First-principles data

Crystal	Theory	Electron effective mass [m_e]
α-NaFeO2-type HfSrN₂	r²SCAN	0.29